Calculations on Ba3SrCo4O12 in Pm with r2SCAN+U yield a minimum Co–O interatomic distance of 1.86 angstrom, a minimum Ba–O interatomic distance of 2.68 angstrom and a minimum Sr–O interatomic distance of 2.70 angstrom.